{"formula": "CsKAcBiTe4", "sg": "P2/m", "xc": "SCAN", "formation energy [eV per atom]": -1.12}
{"formula": "Co5Pd2", "sg": "C2/m", "xc": "MEAM (force field)", "shear modulus (Hill average) [GPa]": 97.87, "Young's modulus (Hill average) [GPa]": 256.9, "Poisson's ratio (Hill average)": 0.312, "longitudinal speed of sound in a polycrystal [km/s]": 6.029, "transverse speed of sound in a polycrystal [km/s]": 3.150, "elastic Debye temperature [K]": 455.7}
{"formula": "HfTiZr2Se2Te6", "sg": "P1", "xc": "r2SCAN meta-GGA", "remark": "doubtful: it includes the strain energy of another functional's geometry", "formation energy [eV per atom]": -1.10}
{"formula": "Cr3Pt3Au2", "sg": "Cmmm", "xc": "PBEsol+DMFT", "remark": "not the ground state", "calculated band gap [eV]": 0.00}
{"formula": "Cs2AgAuCl2Br4", "sg": "I4/mmm", "case": "(100) surface, 7.5 Å film", "xc": "r2SCAN meta-GGA", "calculated band gap [eV]": 1.36}
{"formula": "RbAgHgTe2(100) surface", "sg": "C2/m", "case": "slab thickness = 20.6 Å", "xc": "HSE06 hybrid DFT", "calculated band gap [eV]": 1.05}
{"formula": "MgCd7O8", "sg": "P3m1", "xc": "HSE06 hybrid DFT", "calculated widest gap near the Fermi level [eV]": 1.475, "calculated gap between filled and empty levels [eV]": 1.475}
{"formula": "ScZrTiAl", "sg": "P4/nmm", "xc": "DFT (PBEsol)", "density of states within about 0.2 eV of the Fermi level [states/eV per atom]": 0.878, "shear modulus (Hill average) [GPa]": 49.34, "Young's modulus (Hill average) [GPa]": 125.6, "elastic constant C11 [GPa]": 136.2, "elastic constant C12 [GPa]": 87.66, "elastic constant C13 [GPa]": 60.68}
{"formula": "Mg2Cu3Ge", "sg": "P63/mmc", "case": "Fe atom occupying a Cu lattice site, 1-in-18 replacement", "xc": "HSE06 hybrid DFT", "density of states within about 0.4 eV of the Fermi level [states/eV per atom]": 0.166, "spin polarisation near the Fermi level [%]": -1.64, "net spin moment of the cell [μB]": 2.853, "largest spin moment on one atom [μB]": 2.902}
{"formula": "K7NaO4", "sg": "Imm2", "xc": "optB88-vdW", "energy of mixing from K2O and Na2O in the P42/mnm structure [meV/atom]": 9.077}
{"formula": "CuSiO3 (copper(II) metasilicate)", "sg": "Pmma", "xc": "PBEsol+SOC", "remark": "not the ground state", "largest spin moment on one atom [μB]": 0.634, "largest orbital moment on one atom, in size [μB]": 0.065}
{"formula": "wurtzite AlAs", "sg": "P63mc", "case": "(11-20) surface, 18.0 Å film", "xc": "DFT (PBEsol)", "surface energy [J/m²]": 0.74}
{"formula": "InGa2Al2N5", "sg": "Imm2", "case": "neutral In-on-Ga antisite defect, 30-site supercell", "xc": "HSE06 hybrid DFT", "mean outward shift of the defect site's first shell of neighbours [Å]": 0.146, "largest shift of a host atom [Å]": 0.159}
{"formula": "In3NP2", "sg": "P3m1", "case": "neutral N vacancy defect (site 2 of 2), 36-site supercell", "xc": "mBEEF", "net spin moment of the cell [μB]": 1, "largest spin moment on one atom [μB]": 0.096}
{"formula": "full-Heusler MnCo2Sn", "case": "Cr atom occupying a Mn lattice site, 1-in-8 replacement", "xc": "PBEsol+DMFT", "largest lasting moment of a d shell in the paramagnet [μB]": 3.524, "largest instantaneous moment of a d shell [μB]": 3.680}
{"formula": "La2PdPtGe2N2", "sg": "P-4m2", "xc": "DFT (PBEsol)", "volume [Å³ per atom]": 17.2}
{"formula": "Mn2Fe3Al4", "sg": "P-3m1", "xc": "PBEsol+DMFT", "calculated band gap [eV]": 0.00}
{"formula": "vacancy-ordered double perovskite rubidium hexachlorostannate(IV)", "case": "Sr atom occupying a Rb lattice site, 1-in-8 replacement", "xc": "DFT (PBEsol)", "lattice constant a [Å]": 10.14, "change in volume per atom [%]": 1.548}
{"formula": "cotunnite hafnium dioxide(010) surface", "sg": "Pnma", "case": "slab thickness = 6.6 Å", "xc": "r2SCAN+rVV10", "remark": "doubtful", "ionization energy [eV]": 8.24}
{"formula": "Mg3PtPd2(110) surface", "sg": "P4/mmm", "case": "slab thickness = 12.7 Å", "xc": "SevenNet-l3i5 (machine-learned potential)", "surface energy [J/m²]": 0.98}
{"formula": "Hf3Si3N8", "sg": "C2", "case": "neutral Si vacancy defect (site 2 of 2), 28-site supercell", "xc": "mBJ", "remark": "doubtful: the cell, or its vacuum, may be too small for this result", "net spin moment of the cell [μB]": 2, "largest spin moment on one atom [μB]": 0.438}
{"formula": "BaSiTe3(100) surface", "sg": "P-1", "case": "slab thickness = 11.3 Å", "xc": "r2SCAN meta-GGA", "calculated band gap [eV]": 1.49}
{"formula": "PtSi", "sg": "I4/mcm", "case": "(110) surface, 11.6 Å film", "xc": "HSE06 hybrid DFT", "calculated band gap [eV]": 0.00, "measured": "bulk PtSi (phase not stated): band gap 0 eV (metallic, no gap)"}
{"formula": "CaSc4Se5", "sg": "C2/m", "case": "neutral Se vacancy defect (next to 6 Sc), 30-site supercell", "xc": "r2SCAN meta-GGA", "density of states within about 0.4 eV of the Fermi level [states/eV per atom]": 0.533}